DFT results

Q: What does r2SCAN give for cubic PbTiO3 (Pm-3m) (started as Pm-3m) (remark: doubtful: it includes the strain energy of another functional's geometry)?
A: The relative energy E<sub>rel</sub> (reference: I4/m structure) is 27.79 meV per atom.